DFT results

| formula | space group | theory | bulk modulus [GPa] | experiment |
|---|---|---|---|---|
| RuAl3Sc4 | Im-3m | DFT-PBEsol | 100 | - |
| bcc tantalum | - | DFT-r2SCAN | 202 | bulk modulus = 192 GPa (bcc, single crystal, 300 K, adiabatic) |